Computed values

We ran HISS on O-deficient site (V_O) with added H close to the a-Al₂O₃/a-InGa₃Zn₂O₈ interface (4.9 Å into the a-InGa₃Zn₂O₈ from interface 1) (remark: one site in one model; a metastable level in HSE06; the passivant doesn't stay bonded at the defect; the same calculation in HSE06 missed its lab check) and found that its (+2/+1) charge transition level above the VBM of amorphous InGa₃Zn₂O₈ is 2.81 eV. We ran HISS on interstitial H near the interface of amorphous HfO2 on amorphous InGa3Zn2O8 (0.9 Å into the amorphous InGa3Zn2O8 from interface 1, bonded to 1 O at charge +1, bonded to 1 O at charge -1) (remark: one site in one model; a metastable level in HSE06; the glass itself may hold the carrier; includes a wider rearrangement of the stack; the H stays a proton, with its electrons on the stack's own atoms; the same calculation in HSE06 missed its lab check) and found that its (0/-1) charge transition level above the VBM of amorphous InGa₃Zn₂O₈ is 3.46 eV.